| Crystal | Case | Method | Remark | Result |
|---|---|---|---|---|
| Si dangling bond (backed by two C and one N) with an added O near the nitrided SiO2/4H-SiC(11-20) interface | 0.7 Å into the 4H-SiC from interface 2 | DFT (r2SCAN) | one site in one model; the site was built around H, so may be tight; a lower structure may be missing; not checked against measurements | ΔE_rxn of passivation by atom exchange with molecular O2 (< 0 if exothermic, mid-gap Fermi level in 4H-SiC) -3.15 eV; passivation reaction energy (negative if exothermic) from H2O, releasing H2 (Fermi level at mid-gap of 4H-SiC) -0.67 eV |
| Se vacancy plus one O atom near the interface of amorphous Al2O3 on monolayer WSe2 | 1.6 Å into the monolayer WSe2 from interface 1 | r2SCAN+rVV10 | one site in one model; includes a wider rearrangement of the stack; not checked against measurements | passivation reaction energy (negative if exothermic) exchanging atoms with O2 molecules at a Fermi level at mid-gap of monolayer WSe2 -4.70 eV; passivation reaction energy (negative if exothermic) from H2O, releasing H2 (Fermi level at mid-gap of monolayer WSe2) -2.21 eV |
| a Ga dangling bond (backed by two As and one O) with added O near the interface of Al2O3 on cation-terminated In0.5Ga0.5As(001) | 0.4 Å into the In0.5Ga0.5As from interface 1, the upper cation-terminated (001) face of In0.5Ga0.5As against Al2O3 | HISS | one site in one model; the site was built around H, so may be tight; a lower structure may be missing; the passivant also bonds to other atoms; not checked against measurements | E_pass (vs. O2 molecules, EF at In0.5Ga0.5As midgap, exothermic if negative) -2.09 eV; passivation reaction energy (negative if exothermic) from H2O, releasing H2 (Fermi level at mid-gap of In0.5Ga0.5As) 0.67 eV |
| Si dangling bond (backed by two Si and one O) with added O near the interface of HfO2 on Si(001) | 0.6 Å into the Si from interface 2, the lower (001) face of Si against HfO2 | DFT (r2SCAN) | one site in one model; the site was built around H, so may be tight; a lower structure may be missing; the passivant also bonds to other atoms; not checked against measurements | passivation reaction energy referenced to molecular O2 (EF at Si mid-gap, negative = exothermic) -4.52 eV; ΔE_pass for H2O → H2 passivation (exothermic < 0), EF at midgap of Si -2.04 eV |